Simulation summary

gas-phase reaction Pt(PMe3)2 → Pt(PMe3) + PMe3 by r2SCAN-D4//PBE0-D3(BJ) (remark: not checked against measurements) => BDE_298 220.3 kJ/mol
gas-phase reaction Ru(CO)4(OH2) → Ru(CO)4 + H2O by PBE0-D3(BJ) (remark: this method missed its lab check) => BDE_298 31.2 kJ/mol, reaction entropy at a temperature of 298 K and a pressure of 1 bar 133 J/(mol K)